Compound & Space group & Case & Theory & Remark & Result \\
\hline
amorphous indium zinc oxide with an atomic In:Zn ratio of 5:1 & - & O atom (bonded to 4 In; 3.36 Å from the defect) at interstitial H (charge -1; as a hydroxyl; nearest metals In at 2.5 Å, In at 2.5 Å, In at 2.6 Å, In at 2.9 Å and In at 2.9 Å) & LAK on r²SCAN geometries & such values missed their lab check; a learned potential made the glass; the structure isn't a minimum in HSE06; it may ionize in a larger cell; metals trap two of the electrons, and in HSE06 such forms are almost never as stable as charge +1; includes a lasting rearrangement of the glass & oxygen-17 quadrupolar coupling C_Q 2.50 MHz \\
oxidative reaction of H$_2$O$_2$ with the Si–H bond of the silicon model cluster SiH(SiH$_3$)(OH)–H in aqueous medium & - & 3 further explicit waters, etchant at 1 mol/L, multistep oxidation & PBE0-D3(BJ)/SMD//B3LYP-D4 & this method missed its lab check & effective activation Gibbs energy at 25 °C (maximum rise above the lowest preceding minimum, reactants included) 102.1 kJ mol⁻¹; common logarithm of the transition-state theory (TST) rate per bond per second in 1 molar etchant at 25 °C -5.1 \\
($\bar{1}$11) face of β-ZrF$_4$ & - & top Zr atom (originally bonded to 6 F) carrying 3 H (the surface has 3 F fewer), 1.80 nm² cell & r²SCAN+rVV10 & - & Bader charge on Zr 2.61 e; total net charge on the ligands (Bader) -1.47 e; displacement of the Zr atom away from the surface -0.06 angstrom; length of the shortest bond between Zr and a surface atom 2.08 angstrom; number of surface atoms still bonded to the Zr atom 3 \\
A-type La$_2$O$_3$ & - & C incorporated on the La sublattice, net spin 0 μB at charge +1 and 1 μB at charge 0 & HISS & one charge is never the lowest (negative U) & ΔQ in the one-dimensional configuration coordinate diagram (+1/0) 3.40 amu^½ Å; peak atomic displacement for the +1/0 charge-state pair 0.19 angstrom \\
Al/H co-doped o-Hf$_{0.5}$Zr$_{0.5}$O$_2$ (nonpolar Pbcn, Al on 6.25% of cation sites, H on 3.12% of anion sites) & - & stress-free, one quasi-random Hf15Zr15Al2O62H2 cell & r²SCAN+rVV10 & not checked against measurements & smallest pseudocubic lattice constant 4.942 angstrom; pseudocubic lattice parameter b$_{pc}$, with a$_{pc}$ ≤ b$_{pc}$ ≤ c$_{pc}$ 5.163 angstrom; long-axis lattice parameter of the pseudocubic cell 5.629 angstrom \\
reaction Ru(PhEt)(chd)* → Ru(chd)* + PhEt* on Ru(10-15) precovered with 5.9 O per nm² & - & 1.69 nm² cell, PhEt: ethylbenzene, chd: 1,3-cyclohexadiene & optB88-vdW//rev-vdW-DF2 & the same calculation in rev-vdW-DF2 missed its lab check on clean surfaces' barriers; the layer rearranges into a higher form than its reference, and a lower one may exist; the search may have missed a lower arrangement of the layer; the clean surface's value is doubtful; the top lies below the separated reactants or products & ΔE$_{TS}$ relative to the clean surface (gas-phase reference for both) 1.87 eV \\
one boron atom introduced into the amorphous WN structure & - & mean over cells, no tunneling & PBEsol + harmonic transition-state theory on rescaled r²SCAN geometries and vibrations & not checked against measurements; a most stable site has a host atom moved to another place, and a lower one may have been missed; one hop may have a higher saddle; an unconverged hop may be higher; for H in metallic glasses such barriers are mostly above the measured ones; a learned potential made the glass; may be off by several orders of magnitude & log10 of the diffusion coefficient in m²/s at 25 °C -58.2; log10 of the diffusion coefficient in m²/s at 100 °C -47.8; log10 of the diffusion coefficient in m²/s at 400 °C -29.4 \\
corundum (Al$_2$O$_3$) & - & O interstitial paired with Ge incorporated on the Al sublattice, charge 0, spin 1/2, about C1 symmetry, nucleus: Al with 6 O at 1.82 to 2.13 Å, 1.85 Å from the atom with the most spin & PBEsol on HSE06 geometries & this charge is never the stable one; the isotropic part lacks core polarization & ²⁷Al Fermi contact coupling A$_{iso}$ -13.4 MHz; axial part b of the aluminum-27 hyperfine interaction (A∥ = A$_{iso}$ + 2b) 0.82 MHz \\
Au monomer at an A step (square microfacet) on Zn(0001) & - & - & transition-state theory on r²SCAN+rVV10 & this method missed its lab check on barriers; probably depends on the cell's size; the prefactor is assumed, and may be tenfold off; only a scale, as the barrier is under 3 kT & exchange-mediated step-descent rate per path, 25 °C 6.1e+11 s⁻¹; exchange-mediated step-descent rate per path, 100 °C 7.1e+11 s⁻¹; exchange-mediated step-descent rate per path, 250 °C 8.4e+11 s⁻¹; exchange-mediated step-descent rate per path, 400 °C 9.2e+11 s⁻¹ \\
trigonal Ni-Al compound Ni$_2$Al$_3$ & P$\bar{3}$m1, trigonal & vacancy-mediated migration of Pd, on Al's site, paired with a vacancy of Al, rich limits set by the pure elements or spontaneous vacancies, ignoring other compounds & optB86b-vdW on r²SCAN geometries & the same calculation in r2SCAN missed its lab check; diffusion in real samples may be far faster & activation energy of diffusion with equilibrium vacancies, Ni-rich 2.79 eV; activation energy of diffusion with equilibrium vacancies, Al-rich 3.82 eV \\
β-Si$_3$N$_4$(0001) surface terminated with 6.0 OH and 6.0 NH per nm² & - & band of the O-H stretch of hydrogen-bonded OH bonded to Si (the higher in wavenumber of 2 such; 2 modes per cell) at the reacting site after the step O-H* + Hf(NMe2)4 → O-Hf(NMe2)3* + HNMe2, 1.5 nm² cell & PBEsol & not checked against measurements; the product may have lower forms; rough, from few k-points & absolute IR intensity A per cell (E ∥ surface, both directions summed) 3800 km/mol \\
monoclinic Ga$_2$O$_3$ & - & H at an interstitial site paired with Li incorporated on the Ga sublattice, charge +1, spin 1, on the Ga site with 4 O at a mean 1.84 Å, about Cs symmetry, nucleus: Li with 4 O at 1.84 to 1.96 Å and 1 H at 2.11 Å, part of the defect, 1.88 Å from the atom with the most spin & PBEsol on HSE06 geometries & - & contact hyperfine coupling to the lithium-7 nucleus -2.49 MHz; lithium-7 axial hyperfine parameter (A∥ − a$_{iso}$)/2 1.16 MHz; nuclear quadrupole coupling constant of lithium-7 0.14 MHz; spin density integrated over the atom's Voronoi cell -0.005 electrons \\
reaction MoH2Cp2* → MoH2(cyclo[CCHCHCHCH])(Cp)* + H* on Mo(111) & - & - & harmonic transition-state theory on optB88-vdW//rev-vdW-DF2 & the same calculation in rev-vdW-DF2 missed its lab check on barriers; an adsorbate's ring lies on the surface, and has nearly left its metal; it probably has a faster way to split; only an estimate, as no saddle converged; further bonds break past the saddle & base-10 logarithm of the forward reaction rate constant in s⁻¹ at 200 °C 1.4; base-10 logarithm of the forward reaction rate constant in s⁻¹ at 300 °C 3.5; base-10 logarithm of the forward reaction rate constant in s⁻¹ at 400 °C 5.0; log10 of the reverse rate constant in s⁻¹ at 300 °C, per site at unit coverages -0.7 \\
RuSi & Pm-3m & interstitial I, most stable site, I takes a site of Si and pushes that atom out, I next to 8 Ru and 7 Si, host Si displaced off the lattice sites, I taken from HI with release of H2 & r2SCAN & not checked against measurements; the small cell strains the interstitial, raising its energy & energy of solution ΔE$_{sol}$ (ZPE not included) 12.56 eV; heat of solution with zero-point correction 12.58 eV \\
hexagonal aluminum nitride AlN & P6$_3$mc, hexagonal & substitutional Sc on the Al site at a pure-screw threading dislocation (b = c), Burgers vector [0001], line along [0001], lowest core structure found, one defect per 10.0 Å of line & dielectric-dependent r²SCAN hybrid on r²SCAN geometries & the same calculation in r2SCAN missed its lab check in Si & dislocation binding energy of the defect with charge 0, positive if attractive 2.56 eV \\
interstitial hydrogen near the interface of SiO$_2$ on (001) Si under a biaxial compression of 1.5% & - & 1.4 Å into the amorphous SiO2 from interface 1, bonded to 1 Si at charge +1, bonded to 1 O at charge -1, Fermi level at the VBM of Si, against H2 molecules & HSE06 & one site in one model; not checked against measurements & formation energy for a defect charge of +1 -0.61 eV \\
an SnS-type monolayer of SiGeSe2 (Si and Se above, Ge and Se below) & - & uniform polarization reversal at fixed lattice & HSE06 on r²SCAN+rVV10 geometries & not checked against measurements; not at this method's own saddle & polarization switching barrier 689.36 meV per 4-atom cell \\
reaction CoCp2(g) + 2 SiH4(g) → CoSi2(s) + 5 C2H2(g) + 4 H2(g) & - & - & rev-vdW-DF2 & this method missed its lab check, putting depositions too far uphill & electronic contribution to the reaction energy 8.35 eV; Gibbs reaction energy at 200 °C, all gases at 1 bar each 3.71 eV; Gibbs reaction energy at 300 °C, all gases at 1 bar each 2.86 eV; Gibbs reaction energy at 400 °C, all gases at 1 bar each 1.98 eV \\
breaking of the Zr-O bond in a cluster model of ZrO$_2$, Zr(OH)$_3$-OZr(OH)$_3$, on reaction with HF$_2$⁻ in the aqueous phase & - & 6 further explicit waters, etchant at 1 mol/L, a path on which the metal first binds the new group & B3LYP-D4/C-PCM & this method missed its lab check; the metal has fewer neighbors than in many solids, so may react far more easily than its film; the metal may hold too few waters; ωB97M-V's barriers on metals are below measured ones; forms with a further bridge, which can be much lower, were left out & free energy difference at 25 °C between the two points that fix the ωB97M-V barrier (upper minus lower) 58.2 kJ mol⁻¹ \\
amorphous InGaZnO$_4$ bearing 6.9 OH groups per square nanometer & - & surface O atom (bonded to Ga and In, and to Hf of the adsorbate; 0.3 Å below the adsorbate-free surface's top heavy atom) beside the adsorbed product of the step O-Hf(NEtMe)3* + H2O → O-Hf(NEtMe)2(OH)* + HNEtMe (earlier: Hf(NEtMe)4 binds at O-H and loses NEtMe as HNEtMe), coverage 0.86 per nm² & r²SCAN+rVV10 & one small patch, and a learned potential made the glass; the surface is metastable, as it has a lower form; the product may have lower forms & bond length d(O-Ga) 1.88 angstrom; bond length d(O-In) 2.03 angstrom; O(surface)-Hf(adsorbate) bond distance 2.13 angstrom \\
SiH$_2$SiH$_2$SiH$_2$* dissociation to SiH$_2$SiH$_2$* + SiH$_2$* on Mo$_5$Si$_3$(110)-Si & - & - & r²SCAN+rVV10//rev-vdW-DF2 & the same calculation in rev-vdW-DF2 missed its lab check; the saddle has no imaginary mode on a rigid slab & E$_{TS}$ − E$_{IS}$, with the adsorbed reactant as initial state 0.76 eV \\
Si$_4$O$_5$N$_2$ in the amorphous state & - & reaction Si-N + HBr → Si-Br + H-N of one molecule with one Si-N bond, at one 1.75 Å bond picked for a low transition state, with the attacked Si bonded to 2 O and 2 N, and the leaving N to 3 Si at angles of 115° and 129° to the bond & r²SCAN on r²SCAN+rVV10 geometries & barely checked against measurements; a learned potential made the glass; probably about 0.2 eV too low, to judge by coupled cluster on molecules; the attacked bond doesn't fully break & ΔE‡ (relative to the separated gas molecule and glass) 0.27 eV; barrier height from the molecule's lowest-energy configuration adjacent to the bond 0.37 eV \\
[Pt(C$_2$H$_3$N$_3$)$_2$(H$_2$O)$_2$]²⁺(aq) & - & square planar, singlet, ligand bound by 2 ring N, protonated at ring N ×2; ligand, in any protonation state: 1,2,4-triazole & B3LYP-D4/C-PCM with no outer waters & - & max. harmonic vib. freq. 3767 cm⁻¹ \\
gas-phase ligand exchange Mo(CH2CHCH2)Cp(CO)2 + SiH3N(CH3)2 → Mo(N(CH3)2)Cp(CO)2 + SiH3CH2CHCH2 & - & - & PBE0-D3(BJ)//ωB97X-D3(BJ) & not checked against measurements & enthalpy of reaction at 298 K 94.4 kJ mol⁻¹ \\